Computed values

hydroxylated α-cristobalite SiO2(101) (single silanols, 4.9 OH/nm²), band of the antisymmetric C-H stretch of CH3 bonded to N (the 3rd highest in wavenumber of 3 such; 2 modes per cell) at the reacting site after the step O-H* + Mo(NtBu)2(NMe2)2 → O-Mo(NtBu)2(NMe2)* + HNMe2, 1.6 nm² cell by r²SCAN+rVV10 (remark: such values missed their lab check in r2SCAN+rVV10; the product may have lower forms) → harmonic wavenumber of the lowest mode in the band 3023 cm⁻¹, maximum harmonic wavenumber among the band's modes 3027 cm⁻¹
a-InGaZnO4 model prepared by cooling at 3 K/ps, metal with the most spin at an O vacancy (charge +1) by HSE06 on r²SCAN geometries (remark: not checked against measurements; a learned potential made the glass; this method's Ga and In couplings were 30 to 70% too small in two measured radicals; the isotropic part lacks core polarization; such forms are almost never the stable ones; most sites may ionize in a larger cell) → isotropic ¹¹⁵In hyperfine coupling (mean over 11 sites where that is In) 3655 MHz, Fermi-contact term of the ¹¹⁵In hyperfine interaction (lowest value among 11 sites where that atom is In) 1550 MHz, A_iso(¹¹⁵In) (max. of 11 sites where that metal is In) 6527 MHz, scatter (1σ) of the isotropic ¹¹⁵In hyperfine coupling (over 11 sites where that is In) 1470 MHz, isotropic ¹¹⁵In hyperfine coupling (mean over the 4 sites where it's bonded to 4 O) 3868 MHz, isotropic ¹¹⁵In hyperfine coupling (mean over the 6 sites where it's bonded to 5 O) 3034 MHz
clean Ru(0001), reaction SiMe2(nBu)(NMe2) → C8H20NSi* + H* (by C-H scission; SiMe2(nBu)(NMe2) = butyl(dimethylamino)dimethylsilane), 1.01 nm² cell by RPBE//r²SCAN+rVV10 (remark: r2SCAN+rVV10 missed its lab check on barriers; crowded by its periodic images) → transition-state energy relative to the adsorbed state 0.59 eV, ΔE_TS (vs. separated reactants) 1.57 eV